Within r2SCAN-D4//ωB97X-D3(BJ), gaseous MoFCl5 (name: pentachlorofluoromolybdenum) (remark: not checked against measurements) is found to have a vertical IE of 10.62 eV, an ionization energy (adiabatic) of 10.07 eV, an EA_v of 4.09 eV, an adiabatic electron affinity of 4.41 eV and an anion VDE of 4.41 eV. gaseous Cu(vtms) (name: (vinyltrimethylsilane)copper) was studied in r2SCAN-D4//ωB97X-D3(BJ) (remark: not checked against measurements), where its vertical IE equals 6.26 eV, its adiabatic ionization energy (AIE) including structural rearrangement of the cation equals 5.51 eV, its EA_v equals 0.43 eV, its adiabatic electron affinity (anion is a weakly bound complex of fragments) equals 0.83 eV and its vertical electron detachment energy of the weakly bound anionic fragment complex equals 1.46 eV. Within PBE0-D3(BJ)//ωB97X-D3(BJ), gaseous VO2Cl (name: chlorodioxovanadium) (remark: not checked against measurements; the double hybrid and the other functionals disagree) is found to have a vertical IE of 11.45 eV, an ionization energy (adiabatic) of 11.01 eV and an anion VDE of 3.40 eV. Within PBE0-D3(BJ)//ωB97X-D3(BJ), gaseous Zn(OH)(acac) (name: (acetylacetonato)(hydroxo)zinc) (remark: not checked against measurements) is found to have a vertical IE of 8.85 eV, an ionization energy (adiabatic) of 8.53 eV, an adiabatic electron affinity of 0.41 eV and an anion VDE of 0.71 eV. Within B2GP-PLYP-D3(BJ)//ωB97X-D3(BJ), gaseous ZnH(SiMe3) (name: hydrido(trimethylsilyl)zinc) (remark: not checked against measurements) is found to have a vertical IE of 8.53 eV and an ionization energy (adiabatic) of 7.92 eV. Within PBE0-D3(BJ)//ωB97X-D3(BJ), gaseous In(OAc)3 (name: tris(acetato)indium) (remark: not checked against measurements) is found to have a vertical IE of 9.98 eV, an adiabatic ionization energy (AIE) including structural rearrangement of the cation of 9.43 eV, an adiabatic electron affinity of 0.94 eV and an anion VDE of 2.96 eV. gaseous Ta(OMe)5 (name: pentamethoxotantalum) was studied in ωB97M-V//ωB97X-D3(BJ) (remark: not checked against measurements), where its vertical IE equals 9.70 eV and its ionization energy (adiabatic) equals 8.23 eV. gaseous Si(OtBu)2 (name: bis(tert-butoxo)silicon) was studied in PBE0-D3(BJ)//ωB97X-D3(BJ) (remark: not checked against measurements), where its vertical IE equals 8.28 eV and its ionization energy (adiabatic) equals 7.71 eV. gaseous AsH2Br (name: bromoarsine) was studied in CCSD(T)//ωB97X-D3(BJ), where its vertical IE equals 9.98 eV. gaseous ZrEt (name: ethylzirconium) was studied in ωB97M-V//ωB97X-D3(BJ) (remark: not checked against measurements; a ground state's spin is unsure), where its vertical IE equals 6.11 eV, its adiabatic ionization energy (AIE) including structural rearrangement of the cation equals 5.78 eV, its EA_v equals 0.52 eV and its adiabatic electron affinity equals 0.61 eV. Within PBE0-D3(BJ)//ωB97X-D3(BJ), gaseous SiHEt3 (name: triethylsilane) (remark: not checked against measurements) is found to have a vertical IE of 9.56 eV and an ionization energy (adiabatic) of 8.74 eV. Within r2SCAN-D4//ωB97X-D3(BJ), gaseous Te(OMe) (name: methoxotellurium) (remark: not checked against measurements) is found to have a vertical IE of 8.33 eV, an ionization energy (adiabatic) of 8.24 eV, an EA_v of 1.63 eV, an adiabatic electron affinity of 1.81 eV and an anion VDE of 1.84 eV. gaseous NbOCl (name: chlorooxoniobium) was studied in B2GP-PLYP-D3(BJ)//ωB97X-D3(BJ) (remark: not checked against measurements), where its vertical IE equals 7.87 eV, its ionization energy (adiabatic) equals 7.78 eV, its EA_v equals 1.36 eV, its adiabatic electron affinity equals 1.59 eV and its anion VDE equals 1.74 eV. gaseous InMe2(NEt2) (name: (diethylamido)dimethylindium) was studied in B2GP-PLYP-D3(BJ)//ωB97X-D3(BJ) (remark: not checked against measurements), where its vertical IE equals 7.33 eV, its ionization energy (adiabatic) equals 6.75 eV, its adiabatic electron affinity equals 0.27 eV and its anion VDE equals 1.03 eV. Within PBE0-D3(BJ)//ωB97X-D3(BJ), gaseous InMe3(NH3) (name: amminetrimethylindium) (remark: not checked against measurements) is found to have a vertical IE of 8.21 eV and an ionization energy (adiabatic) of 7.31 eV. gaseous SiCl3(OtBu) (name: (tert-butoxy)trichlorosilane) was studied in r2SCAN-D4//ωB97X-D3(BJ) (remark: not checked against measurements), where its vertical IE equals 10.01 eV, its ionization energy (adiabatic) equals 9.55 eV, its adiabatic electron affinity equals 0.44 eV and its anion VDE equals 2.56 eV. Within ωB97M-V//ωB97X-D3(BJ), gaseous MoF2(OH) (name: difluoro(hydroxo)molybdenum) (remark: not checked against measurements) is found to have a vertical IE of 9.34 eV, an ionization energy (adiabatic) of 8.68 eV and an EA_v of 0.83 eV. Within r2SCAN-D4//ωB97X-D3(BJ), gaseous SiCl2(PH3) (name: dichloro(phosphine)silicon) (remark: not checked against measurements) is found to have a vertical IE of 8.33 eV, an ionization energy (adiabatic) of 7.59 eV, an adiabatic electron affinity (anion is a weakly bound complex of fragments) of 1.13 eV and a vertical electron detachment energy of the weakly bound anionic fragment complex of 1.72 eV. Within CCSD(T)//ωB97X-D3(BJ), gaseous SeHEt (name: ethylhydridoselenium) is found to have a vertical IE of 8.88 eV. gaseous BCl(OiPr) (name: chloro(isopropoxo)boron) was studied in B2GP-PLYP-D3(BJ)//ωB97X-D3(BJ) (remark: not checked against measurements), where its vertical IE equals 8.08 eV, its ionization energy (adiabatic) equals 6.20 eV, its EA_v equals 0.31 eV, its adiabatic electron affinity (anion is a weakly bound complex of fragments) equals 1.09 eV and its vertical electron detachment energy of the weakly bound anionic fragment complex equals 4.31 eV. Within PBE0-D3(BJ)//ωB97X-D3(BJ), gaseous TiCl3(NSi2H6) (name: trichloro(disilylamido)titanium) (remark: not checked against measurements) is found to have a vertical IE of 9.97 eV, an EA_v of 1.84 eV, an adiabatic electron affinity of 2.51 eV and an anion VDE of 3.01 eV. Within B2GP-PLYP-D3(BJ)//ωB97X-D3(BJ), gaseous Ge(OEt)4 (name: tetraethoxygermane) (remark: not checked against measurements) is found to have a vertical IE of 9.88 eV and an ionization energy (adiabatic) of 9.22 eV. Within B2GP-PLYP-D3(BJ)//ωB97X-D3(BJ), gaseous PH2(OMe) (name: methoxyphosphine) (remark: not checked against measurements) is found to have a vertical IE of 9.93 eV and an ionization energy (adiabatic) of 8.76 eV. gaseous NiH(dmap) (name: (1-dimethylamino-2-propoxo)hydridonickel) was studied in ωB97M-V//ωB97X-D3(BJ) (remark: not checked against measurements; spin-contaminated), where its vertical IE equals 8.52 eV.